Hg3S4TeZn2 [R3m]; r2SCAN meta-GGA; density 6.531 g/cm³; mean distance to the nearest neighbour 2.458 Å; lattice constant a 4.139 Å; lattice constant c 50.83 Å; mean distance from the Hg site to its 4 nearest neighbours 2.580 Å
ClN3Sn [P2_1/m]; DFT (PBEsol); density 4.001 g/cm³; mean distance to the nearest neighbour 1.760 Å; lattice constant a 5.410 Å; lattice constant b 4.053 Å; lattice constant c 7.510 Å; β of the conventional cell 98.59 °
CsRb2TaTe4 [I-42m]; r2SCAN meta-GGA; density 4.540 g/cm³; mean distance to the nearest neighbour 3.019 Å; lattice constant a 8.870 Å; lattice constant c 9.254 Å; mean distance from the Te site to its first shell of neighbours 2.626 Å
GaNi8 [I4/mmm]; r2SCAN meta-GGA; density 9.252 g/cm³; mean distance to the nearest neighbour 2.453 Å; lattice constant a 7.422 Å; lattice constant c 3.514 Å; mean distance from the Ni site to its 12 nearest neighbours 2.476 Å
CuAu2BiIn [P3m1]; DFT (PBEsol); density 12.61 g/cm³; mean distance to the nearest neighbour 2.735 Å; lattice constant a 4.519 Å; lattice constant c 5.819 Å; mean distance from the Bi site to its 8 nearest neighbours 3.008 Å
AgPO3 [C2/m]; r2SCAN meta-GGA; density 5.684 g/cm³; mean distance to the nearest neighbour 1.821 Å; lattice constant a 4.652 Å; lattice constant b 7.875 Å; lattice constant c 6.397 Å; β of the conventional cell 111.3 °
CrFe2MnZr2 [C2/m]; r2SCAN meta-GGA (remark: doubtful); density 7.145 g/cm³; mean distance to the nearest neighbour 2.668 Å; lattice constant a 8.720 Å; lattice constant b 5.078 Å; lattice constant c 5.075 Å; β of the conventional cell 123.9 °
O2PbV [R-3m]; r2SCAN meta-GGA; density 8.308 g/cm³; mean distance to the nearest neighbour 2.153 Å; lattice constant a 3.116 Å; lattice constant c 20.69 Å; mean distance from the Pb site to its 2 nearest neighbours 2.470 Å
SrPt4O8 [R-3m]; r2SCAN meta-GGA; density 8.158 g/cm³; mean distance to the nearest neighbour 2.098 Å; lattice constant a 6.377 Å; lattice constant c 17.27 Å; mean distance from the Pt site to its 6 nearest neighbours 2.082 Å
AsSb3Sr8 [Amm2]; r2SCAN meta-GGA; density 4.306 g/cm³; mean distance to the nearest neighbour 3.302 Å; lattice constant a 7.080 Å; lattice constant b 7.080 Å; lattice constant c 17.56 Å; mean distance from Sb to its 9 nearest neighbours 3.520 Å
Al3Si [Pm-3m]; r2SCAN meta-GGA; density 2.945 g/cm³; mean distance to the nearest neighbour 2.791 Å; lattice constant a 3.947 Å; mean distance from the Si site to its 12 nearest neighbours 2.791 Å
LaIrGe [P-6m2]; r2SCAN meta-GGA; density 9.883 g/cm³; mean distance to the nearest neighbour 2.732 Å; lattice constant a 4.266 Å; lattice constant c 4.305 Å; mean distance from the Ir site to its 3 nearest neighbours 2.463 Å
Au2CaLa [Fm-3m]; r2SCAN meta-GGA; density 9.428 g/cm³; mean distance to the nearest neighbour 3.200 Å; lattice constant a 7.390 Å; mean distance from the Au site to its 8 nearest neighbours 3.200 Å
AuNi [Pm-3m]; r2SCAN meta-GGA; density 15.27 g/cm³; mean distance to the nearest neighbour 2.623 Å; lattice constant a 3.029 Å; mean distance from the Ni site to its 8 nearest neighbours 2.623 Å
Nb5Zn [Cmmm]; r2SCAN meta-GGA; density 8.449 g/cm³; mean distance to the nearest neighbour 2.798 Å; lattice constant a 4.500 Å; lattice constant b 13.50 Å; lattice constant c 3.430 Å; mean distance from the Zn site to its 14 nearest neighbours 3.003 Å
V [Pm-3n]; r2SCAN meta-GGA; density 6.242 g/cm³; mean distance to the nearest neighbour 2.454 Å; lattice constant a 4.768 Å; shortest distance from V to another atom 2.384 Å; vs experiment: V (bcc, Im-3m): density 6.1 g/cm³
FeMn [Cmmm]; DFT (PBEsol) (remark: doubtful); density 8.829 g/cm³; mean distance to the nearest neighbour 2.435 Å; lattice constant a 3.468 Å; lattice constant b 10.37 Å; lattice constant c 3.475 Å; mean distance from the Fe site to its 12 nearest neighbours 2.452 Å
CaMgZn [I4mm]; r2SCAN meta-GGA; density 2.997 g/cm³; mean distance to the nearest neighbour 2.953 Å; lattice constant a 3.514 Å; lattice constant c 11.64 Å; mean distance from the Zn site to its 12 nearest neighbours 3.174 Å
Au2Ba4S8Sr [I4/mmm]; r2SCAN meta-GGA; density 5.237 g/cm³; mean distance to the nearest neighbour 2.662 Å; lattice constant a 9.993 Å; lattice constant c 8.175 Å; mean distance from S to its nearest neighbour 2.405 Å
NbVWZr [F-43m]; r2SCAN meta-GGA; density 10.17 g/cm³; mean distance to the nearest neighbour 2.811 Å; lattice constant a 6.491 Å; mean distance from the Zr site to its 8 nearest neighbours 2.811 Å
Ac4Se3STe2 [Cm]; HSE06 hybrid DFT; density 6.765 g/cm³; mean distance to the nearest neighbour 3.099 Å; lattice constant a 18.34 Å; lattice constant b 5.006 Å; lattice constant c 8.691 Å; β of the conventional cell 118.2 °
AgTi2V [P4_2/mmc]; r2SCAN meta-GGA; density 6.702 g/cm³; mean distance to the nearest neighbour 2.556 Å; lattice constant a 5.022 Å; lattice constant c 5.002 Å; mean distance from the Ag site to its 12 nearest neighbours 2.804 Å
C2TiV2 [C2/m]; r2SCAN meta-GGA; density 5.221 g/cm³; mean distance to the nearest neighbour 2.033 Å; mean distance from V to its 4 nearest neighbours 2.012 Å
PbSr2Te4Zn [P2/m]; r2SCAN meta-GGA; density 5.902 g/cm³; mean distance to the nearest neighbour 3.141 Å; lattice constant a 7.952 Å; lattice constant b 4.519 Å; lattice constant c 7.964 Å; β of the conventional cell 109.6 °